Calculations on YInW2O8 (space group P-3m1) with PET-MAD-S 1.6 (machine-learned potential) yield a mean atomic volume of 19 Å³/atom.
Calculations on TlMgGaI$_2$Br$_4$ (space group C2, #5) with PBEsol (remark: without LO-TO splitting) yield a highest-frequency Γ mode without LO–TO splitting of 245 cm⁻¹.
With r2SCAN, we obtain for Cs2RbMg3H9 (space group R-3m) (-1% uniaxial strain along [11-20]) a minimum optical phonon frequency ω$_{min}$ at the Γ point (imaginary modes negative) of 57.01 cm⁻¹.
With LDA (VWN), we obtain for Pd$_3$Zn (space group Pm$\bar{3}$m, #221) (biaxially strained by +1.5% in the (001) plane, cell otherwise fixed) an electronic density of states near the Fermi level (within about 0.2 eV) of 1.090 states/eV per atom and an avg. Fermi velocity v$_F$ of 3.422 10⁵ m/s.